DFT results

methyl-functionalized amorphous SiO2 (model of SiOCH) with 2.8 Si-CH3/nm² and 1.4 OH/nm², RuO4 adsorbed on a full inhibitor layer of butyltrihydroxysilane (bound by Si(nBu)(OH)3 → SiC4H11O3* + H*; 2.8 per nm²), lateral cell area 1.45 nm², under 10 Pa of gas by transition-state theory on r2SCAN+rVV10 (remark: not checked against measurements; one patch of a glass that a learned potential made; the slab may have a lower form; with estimated vibrations) -> log10 of the equilibrium fractional coverage by the intact molecule at 250 °C, ignoring reactions -7.2
NH2/NH-terminated amorphous Si3N4 (4.3 NH2/nm², 4.3 NH/nm²), butyltrihydroxysilane adsorbed, lateral cell area 1.16 nm², under 10 Pa of gas by transition-state theory on rev-vdW-DF2//r2SCAN+rVV10 (remark: not checked against measurements; one patch of a glass that a learned potential made; the slab has a lower form) -> log10 of the equilibrium fractional coverage by the intact molecule at 250 °C, ignoring reactions -4.1
clean (111) facet of Cu, (cyclopentadienyl)tris(dimethylamido)hafnium adsorbed on a full inhibitor layer of 1-octanethiol (bound by OctSH → C8H17S* + ½ H2; 6.1 per nm²), less one molecule per cell,, lateral cell area 1.48 nm², under 10 Pa of gas by transition-state theory on optB88-vdW//r2SCAN+rVV10 (remark: not checked against measurements; with estimated vibrations) -> log10 of the equilibrium fractional coverage by the intact molecule at 250 °C, ignoring reactions -8.3
hydroxylated monoclinic ZrO2 (-111) surface with a bridging OH density of 4.5 nm⁻², tetrakis(dimethylamido)hafnium adsorbed on a full inhibitor layer of trimethoxy(propyl)silane (bound by Si(nPr)(OMe)3 + H* → SiC5H13O2* + CH4O; 2.3 per nm²), lateral cell area 1.33 nm², under 10 Pa of gas by transition-state theory on ωB97M-V//r2SCAN+rVV10 (remark: not checked against measurements; with estimated vibrations) -> log10 of the equilibrium fractional coverage by the intact molecule at 250 °C, ignoring reactions -8.9
Cu2O(100) with 5.6×10¹⁴ cm⁻² bridging OH (copper native oxide model), HfCl4 adsorbed on a full inhibitor layer of aniline (bound by aniline + OH* → C6H6N* + H2O; 4.2 per nm²), lateral cell area 1.43 nm², under 10 Pa of gas by transition-state theory on optB88-vdW//r2SCAN+rVV10 (remark: not checked against measurements; the adsorbed precursor has a lower state, perhaps behind a barrier; with estimated vibrations) -> log10 of the equilibrium fractional coverage by the intact molecule at 250 °C, ignoring reactions -8.3
clean TiN (100) facet, tricarbonyl(trimethylenemethane)ruthenium adsorbed on a full inhibitor layer of hexanethiol (bound by HexSH → C6H13S* + ½ H2; 5.6 per nm²), less one molecule per cell,, lateral cell area 1.78 nm², under 10 Pa of gas by transition-state theory on r2SCAN+rVV10 (remark: not checked against measurements; its electronic state is in doubt; with estimated vibrations) -> log10 of the equilibrium fractional coverage by the intact molecule at 250 °C, ignoring reactions -9.0
a-TiO2 (4.1 OH/nm²), dichlorobis(cyclopentadienyl)hafnium adsorbed, lateral cell area 1.46 nm², under 10 Pa of gas by transition-state theory on optB88-vdW//r2SCAN+rVV10 (remark: not checked against measurements; one patch of a glass that a learned potential made) -> log10 of the equilibrium fractional coverage by the intact molecule at 250 °C, ignoring reactions -1.7
clean (110) facet of W, (cyclopentadienyl)tris(dimethylamido)hafnium adsorbed on a full inhibitor layer of butylamine (bound by BuNH2 → C4H10N* + ½ H2; 6.1 per nm²), less one molecule per cell,, lateral cell area 1.48 nm², under 10 Pa of gas by transition-state theory on rev-vdW-DF2//r2SCAN+rVV10 (remark: not checked against measurements; with estimated vibrations) -> log10 of the equilibrium fractional coverage by the intact molecule at 250 °C, ignoring reactions -10.0
amorphous Al2O3 with 7.2 OH per nm², MoO2Cl2 adsorbed on a full inhibitor layer of hexafluoroacetylacetone (enol) (bound by Hhfac + OH* → C5HO2F6* + H2O; 2.7 per nm²), 1.11 nm² cell, gas at 10 Pa by transition-state theory on optB88-vdW//r2SCAN+rVV10 (remark: not checked against measurements; one patch of a glass that a learned potential made; the slab has a lower form; with estimated vibrations) -> log10 of the equilibrium fractional coverage by the intact molecule at 400 °C, ignoring reactions -9.0
a-HfO2 (6.7 OH/nm²), HfCl4 adsorbed on a full inhibitor layer of aniline (bound by aniline + OH* → C6H6N* + H2O; 4.2 per nm²), less one molecule per cell,, lateral cell area 1.19 nm², under 10 Pa of gas by transition-state theory on optB88-vdW//r2SCAN+rVV10 (remark: not checked against measurements; it binds more strongly between the inhibitors; one patch of a glass that a learned potential made; rates may be too high at low temperature; with estimated vibrations) -> log10 of the equilibrium fractional coverage by the intact molecule at 250 °C, ignoring reactions -7.4
clean (110) facet of Mo, (diisopropylamino)silane adsorbed on a full inhibitor layer of (dimethylamino)trimethylsilane (bound by SiMe3(NMe2) → SiC5H14N* + ½ H2; 2.0 per nm²), less one molecule per cell,, lateral cell area 1.54 nm², under 10 Pa of gas by transition-state theory on r2SCAN+rVV10 (remark: not checked against measurements; with estimated vibrations) -> log10 of the equilibrium fractional coverage by the intact molecule at 250 °C, ignoring reactions 0.0
2×1-reconstructed Si(100) with both atoms of each dimer terminated by one Cl apiece, butanethiol adsorbed, lateral cell area 1.18 nm², under 10 Pa of gas by transition-state theory on r2SCAN+rVV10 (remark: not checked against measurements) -> log10 of the equilibrium fractional coverage by the intact molecule at 250 °C, ignoring reactions -9.7
clean (0001) facet of Ru, RuO4 adsorbed on a full inhibitor layer of 1,2,4-triazole (bound by triazole → C2H3N3*; 3.8 per nm²), less one molecule per cell,, lateral cell area 1.57 nm², under 10 Pa of gas by transition-state theory on rev-vdW-DF2//r2SCAN+rVV10 (remark: not checked against measurements; with estimated vibrations) -> log10 of the equilibrium fractional coverage by the intact molecule at 250 °C, ignoring reactions 0.0
AlN(0001), with NH2 on three in four of the top Al atoms and NH3 on the rest, carrying the product of N-H* + Ru(EtCp)2 → N-Ru(EtCp)* + EtCpH, H2 adsorbed, 1.00 nm² cell, gas at 10 Pa by transition-state theory on r2SCAN+rVV10 (remark: not checked against measurements; the polar slab has an unscreened field; the precursor's own reaction is doubtful; the reference surface relaxed to a lower form) -> log10 of the equilibrium fractional coverage by the intact molecule at 250 °C, ignoring reactions -7.4
amorphous Si2N2O with surface coverages of 1.7 nm⁻² for NH2, 3.4 nm⁻² for OH and 3.4 nm⁻² for NH, Si2H6 adsorbed, lateral cell area 1.18 nm², under 10 Pa of gas by transition-state theory on ωB97M-V//r2SCAN+rVV10 (remark: not checked against measurements; one patch of a glass that a learned potential made; the slab has a lower form) -> log10 of the equilibrium fractional coverage by the intact molecule at 250 °C, ignoring reactions -7.0
clean C54-TiSi2(001), H2 adsorbed, lateral cell area 1.57 nm², under 10 Pa of gas by transition-state theory on r2SCAN+rVV10 (remark: not checked against measurements; the slab has a lower form) -> log10 of the equilibrium fractional coverage by the intact molecule at 250 °C, ignoring reactions -6.3